Calculated properties

rhombohedral barium metasilicate (BaSiO₃) in R3̄m
functional: DFT-HSE06
computed bandgap energy: 5.32 eV

monoclinic CsSe₃S₃ in C2/c
functional: DFT-HSE06
computed direct band gap: 2.14 eV

rhombohedral Zn₃W₃O₈ in R3̄m
functional: DFT-r2SCAN
crystallographic density Dx: 9.38 g/cm^3
formation energy with respect to competing phases: 77 meV/atom
cohesive energy: 5.42 eV/atom

tetragonal HgBeTe₂ in I4̄2d
functional: r2SCAN+rVV10
formation energy: -0.30 eV/atom

orthorhombic Li₃InSiSe₅ in Pna2₁
functional: r2SCAN+rVV10
net spin moment: 0.00 Bohr magnetons per atom

hexagonal Co₅Si₃ in P6₃/mcm
functional: DFT-r2SCAN
average volume per atom: 10.9 Å³ per atom

tetragonal Ba₂HgSe₂(001) surface in P4₂/mcm
functional: r2SCAN+rVV10
E_surf: 0.22 J/m2

monoclinic Li₂TiSnO₂(AsO₄)₂ in P2₁/m
functional: r2SCAN+rVV10
closest approach in energy of the top valence band to the next lower band around the VBM: 0.00 eV
hole effective mass in the lightest direction: 2.00 m_0
mh* along the heaviest direction: 28.81 m_0
energy separation between the VBM and the opposite-spin valence band edge: 0.00 eV
vertical energy spacing from the valence band edge to the next band below: 0.03 eV